Compound	System	Method	Remark	Electron injection barrier shift (positive = EWF increase) [eV]
a Ta vacancy in a stack of amorphous HfO2 between TaN(001) electrodes	in the electrode's outer plane at interface 1, at a site bonded to 5 N + 1 O, 8.0×10¹³ per cm²	DFT-r2SCAN	one site in one model; the oxide holds a little charge at the Fermi level; only its sign was checked against measurements	0.09
F_O substitutional defect in the TiN(001)/m-HfO2(010)/TiN(001) heterostructure	distance to the outermost electrode plane 2.1 Å, interface 1, neighbours: 3 Hf, 1 Ti, sheet density 9.4×10¹³ cm⁻²	DFT-HSE06	one site in one model; includes another atom's leaving its site; includes a wider rearrangement of the stack; only its sign was checked against measurements	-0.23